DFT results

AuI$_{7}$ (P-1) / r2SCAN+rVV10 shifted to the HSE06 gap / linear absorption coefficient (direct transitions, 589 nm) 17 per μm
CrP$_{4}$O$_{12}$ (C2/c) / r2SCAN+U shifted to the HSE06 gap / linear absorption coefficient (direct transitions, 589 nm) 4.3 per μm
Zr$_{3}$Br$_{2}$Cl$_{4}$ (P3m1) / r2SCAN+rVV10 shifted to the HSE06 gap / linear absorption coefficient (direct transitions, 589 nm) 18 per μm / theoretical maximum power conversion efficiency of a 0.5 μm thick solar cell from direct absorption 10.7 %
IrS$_{2}$Br (R-3m) / r2SCAN shifted to the HSE06 gap / linear absorption coefficient (direct transitions, 589 nm) 1.6 per μm
CsAt$_{2}$ (I4/mmm) / r2SCAN shifted to the HSE06 gap + spin-orbit coupling / linear absorption coefficient (direct transitions, 589 nm) 39 per μm
TlRuO$_{4}$Cl (C2/m) / r2SCAN+rVV10 shifted to the HSE06 gap / linear absorption coefficient (direct transitions, 589 nm) 15 per μm
Li2US4 (Imma) / r2SCAN shifted to the HSE06 gap / linear absorption coefficient (direct transitions, 589 nm) 15 per μm
gallium monochloride (C2/m) / r2SCAN+rVV10 shifted to the HSE06 gap / linear absorption coefficient (direct transitions, 589 nm) 17 per μm
SrAgFe$_{2}$Cl$_{8}$ (C2/m) / r2SCAN+U+rVV10 shifted to the HSE06 gap / linear absorption coefficient (direct transitions, 589 nm) 3.7 per μm
K$_{3}$NaAg$_{2}$P$_{2}$ (Pm) / r2SCAN+rVV10 shifted to the HSE06 gap / linear absorption coefficient (direct transitions, 589 nm) 4.2 per μm
TlCuRuCl$_{6}$ (P2$_{1}$) / r2SCAN+rVV10 shifted to the HSE06 gap / linear absorption coefficient (direct transitions, 589 nm) 14 per μm
Rb$_{3}$Rh$_{2}$O$_{4}$ (Cmcm) / r2SCAN shifted to the HSE06 gap / linear absorption coefficient (direct transitions, 589 nm) 31 per μm
germanium telluride (Cmcm) / r2SCAN+rVV10 shifted to the HSE06 gap / linear absorption coefficient (direct transitions, 589 nm) 110 per μm
Re2O3(PO4)2 (Pnma) / r2SCAN shifted to the HSE06 gap / linear absorption coefficient (direct transitions, 589 nm) 3.3 per μm
KOsOCl$_{4}$ (C2/m) / r2SCAN+rVV10 shifted to the HSE06 gap / linear absorption coefficient (direct transitions, 589 nm) 0.24 per μm
CuCoPu$_{2}$O$_{8}$ (Cmmm) / r2SCAN+U shifted to the HSE06 gap / linear absorption coefficient (direct transitions, 589 nm) 38 per μm
SrCr$_{10}$O$_{15}$ (Cmce) / r2SCAN+U shifted to the HSE06 gap / linear absorption coefficient (direct transitions, 589 nm) 7.4 per μm
Li4RhO4 (P-1) / r2SCAN shifted to the HSE06 gap / linear absorption coefficient (direct transitions, 589 nm) 24 per μm
Zr$_{2}$AtBr$_{5}$ (Amm2) / r2SCAN+rVV10 shifted to the HSE06 gap / linear absorption coefficient (direct transitions, 589 nm) 20 per μm
Sr$_{3}$MgIrO$_{6}$ (R-3c) / r2SCAN shifted to the HSE06 gap / linear absorption coefficient (direct transitions, 589 nm) 23 per μm
NbS$_{4}$ (C2/c) / r2SCAN+rVV10 shifted to the HSE06 gap / linear absorption coefficient (direct transitions, 589 nm) 20 per μm
Tl2ScPuSe4 (P2/m) / r2SCAN+rVV10 shifted to the HSE06 gap / linear absorption coefficient (direct transitions, 589 nm) 7.7 per μm / theoretical maximum power conversion efficiency of a 0.5 μm thick solar cell from direct absorption 17.4 %
Ce$_{5}$Ta$_{2}$O$_{12}$ (C2/m) / r2SCAN+U shifted to the HSE06 gap / linear absorption coefficient (direct transitions, 589 nm) 8.4 per μm
CsAgNpSe$_{3}$ (Cmcm) / r2SCAN+rVV10 shifted to the HSE06 gap / linear absorption coefficient (direct transitions, 589 nm) 10 per μm
CsPdCr$_{2}$O$_{8}$ (P-3) / r2SCAN shifted to the HSE06 gap / linear absorption coefficient (direct transitions, 589 nm) 8.2 per μm
VSe$_{2}$F$_{5}$ (P-1) / r2SCAN+U+rVV10 shifted to the HSE06 gap / linear absorption coefficient (direct transitions, 589 nm) 12 per μm
TlMg(SO$_{4}$)$_{2}$ (R-3) / r2SCAN shifted to the HSE06 gap / linear absorption coefficient (direct transitions, 589 nm) 16 per μm
C8H5NiS5 (P21) / r2SCAN+rVV10 shifted to the HSE06 gap / linear absorption coefficient (direct transitions, 589 nm) 25 per μm
CsCu(SO$_{4}$)$_{2}$ (C2/m) / r2SCAN shifted to the HSE06 gap / linear absorption coefficient (direct transitions, 589 nm) 9.6 per μm
KCuPuS3 (Cmcm) / r2SCAN shifted to the HSE06 gap / linear absorption coefficient (direct transitions, 589 nm) 21 per μm
Sr2Fe2(PO4)3F2 (P-1) / r2SCAN+U shifted to the HSE06 gap / linear absorption coefficient (direct transitions, 589 nm) 5.4 per μm
HgIn$_{2}$PaBr$_{6}$ (C2) / r2SCAN+rVV10 shifted to the HSE06 gap / linear absorption coefficient (direct transitions, 589 nm) 16 per μm